Calculated properties

We ran PBE+D3 on In3PAs2 in Imm2, #44 and found that its max. Γ phonon freq. (computed cell) is 304.0 cm-1.
When B2 CrFe ((1,1) superlattice) is calculated with DFT-LDA (remark: doubtful: it includes the strain energy of another functional's geometry), the formation enthalpy is 0.2 eV/atom.
When a two-dimensional structure of SnSiCS (bilayer, parallel stacking, Sn over S) is calculated with PBE+D3(BJ), the unit-cell edge length a is 3.480 Å, the ⟨dNN⟩ is 2.010 Å, the thickness d from the bottommost to the topmost atom is 11.77 Å and the centre-to-centre interlayer spacing is 7.857 Å.
We ran DFT-LDA on KTlTeCl6 in R-3m (2 + 2 superlattice) and found that its mass density is 4.210 g cm⁻³, its ⟨dNN⟩ is 2.712 Å, its unit-cell edge length a is 6.879 Å, its c lattice constant is 33.72 Å, its average bond length from Tl to its 12 closest atoms is 3.441 Å and its average bond length from K to its 12 closest atoms is 3.441 Å.